Task: estimate the PBE result for the (110) surface of Heusler TiCo2Mn in Fm-3m (4.1 Å film) (remark: doubtful).
Answer: surface energy 2.18 J/m2

Task: estimate the PET-OMat-S (machine-learned potential) result for Pt6FeMn in #225 (remark: not the ground state).
Answer: bulk modulus 204 GPa

Task: estimate the PBEsol result for the (10-10) surface of TiMoN2 in P-3m1 (4.9 Å film).
Answer: work function 4.39 eV

Task: estimate the r²SCAN result for titanium substituting for tantalum (TiTa) in MoWTaP3 in #156 (1 of 4 replaced).
Answer: density of states within about 0.4 eV of the Fermi level 0.394 states/eV per atom